Simulation summary

Ba4Al6O12S [No. 217]; DFT (r2SCAN); Voigt-Reuss-Hill Poisson ratio ν_VRH 0.304; longitudinal wave speed cL in a polycrystal 6.255 km s⁻¹; S-wave velocity of the polycrystalline material 3.318 km s⁻¹; θD from the mean sound velocity 416.1 K